Simulation summary

We ran r2SCAN+rVV10 on rescaled PBEsol geometries on the solute element Ag at the (111)-oriented free surface of nickel [Fm3̄m] (surface: unreconstructed (557), step type: A, terrace width: 12.0 Å, step length per Ag: 7.3 Å, substitution site: step-edge Ni) and found that its Ag magnetic moment is 0.0 μ_B.